First-principles data

Calculations on NaCl with r2SCAN0 yield a calculated Eg (direct) of 7.76 eV, a D_calc of 2.21 g/cm3 and an energy above the convex hull of competing phases of -529 meV/atom. Experimentally, it has a band gap of 8.97 eV and a density of 2.16 g/cm³ (halite, 298 K).
Calculations on KSb (P3121, #152) with HSEsol yield a calculated band gap of 1.30 eV. In experiments on KSb (P21/c), the band gap is 0.9 eV.
Calculations on Ce6YTh (I4mm, #107) (nonmagnetic calculation) with DFT-r2SCAN yield a D_calc of 8.63 g/cm3, an E_coh of 4.15 eV/atom and a N(EF) of 2.128 per eV per atom.
With DFT-r2SCAN, we obtain for Cd3ZnTe2Se2 (Pc, #7) a D_calc of 5.62 g/cm3, an energy above the convex hull of competing phases of 23 meV/atom and an E_coh of 2.45 eV/atom.
With r2SCAN+U+rVV10, we obtain for β-NaMnO2 a total magnetic moment per atom of 0.00 Bohr magnetons per atom.
With r2SCAN+rVV10, we obtain for KVMoO6 (P-1, #2) a D_calc of 3.64 g/cm3, an energy above the convex hull of competing phases of 64 meV/atom and an E_coh of 5.53 eV/atom.
With PBEsol+U, we obtain for FeVO3 (R-3, #148) (remark: without LO-TO splitting) a highest Γ-point phonon frequency of 620 cm⁻¹.
With r2SCAN+rVV10, we obtain for Na2Ti3Cl8 (R3m, #160) a calculated band gap of 0.40 eV.
With DFT-HSE06, we obtain for RbAuBr3 (I4/mmm, #139) a calculated band gap of 0.59 eV.
Calculations on weissbergite (TlSbS2) (P-1) with DFT-r2SCAN yield a bulk elastic modulus of 18 GPa.
With r2SCAN+rVV10, we obtain for NaInS2 (Cm, #8) a D_calc of 4.07 g/cm3, an energy above the convex hull of competing phases of 50 meV/atom and an E_coh of 3.55 eV/atom.
Calculations on TmPdGe (Pnma, #62) with DFT-PBE (remark: 4f moments left out) yield a total magnetic moment per atom of 0.00 Bohr magnetons per atom.
With DFT-HSE06, we obtain for K2ThCl6 (I4/m) a calculated Eg (direct) of 6.64 eV.
With DFT-r2SCAN, we obtain for KMnO4 (I41/a, #88) a r2SCAN high-frequency relative permittivity of 2.84.
With DFT-r2SCAN, we obtain for CuMnSbO6 (C2/m) an E_f of -1.39 eV/atom.
Calculations on Cs4BaU3O12 (I-4m2, #119) with DFT-HSE06 yield a calculated Eg (direct) of 3.74 eV.